CoFe (Imma) was studied in r2SCAN + SOC, where its MAE/V equals 0.098 MJ/m³, its E_MCA equals 0.0070 meV per magnetic atom, its anisotropy field equals 0.10 T, its κ (magnetic hardness) equals 0.14, its theoretical (BH)_max equals 188 kJ/m³ and its magnetic polarization J (spin only) equals 2.42 T. In the lab, Fe0.5Co0.5 (alloy) shows a magnetic anisotropy constant of -0.0068 MJ/m³ (293 K, K1; composition in %). In the lab, CoFe (phase not stated) shows a saturation magnetisation of 2.4 T (298 K).
Within r2SCAN, Au₅MgSr (I-4m2) is found to have an interband ε_2 at 3 eV of 6.8 and an interband ε_2 at 5 eV of 4.8.
AuMnZn₂ (I-4m2) was studied in r2SCAN, where its second-order elastic constant C11 equals 146 GPa, its second-order elastic constant C12 equals 85.4 GPa, its second-order elastic constant C13 equals 105 GPa, its second-order elastic constant C33 equals 122 GPa, its second-order elastic constant C44 equals 56.3 GPa and its second-order elastic constant C66 equals 32.4 GPa.
Within r2SCAN, Au₂Gd₅Sb (I4/mcm) is found to have an Au–Au nearest-neighbor distance of 2.93 Å, a minimum Gd–Au interatomic distance of 3.07 Å and a minimum Gd–Sb interatomic distance of 3.31 Å.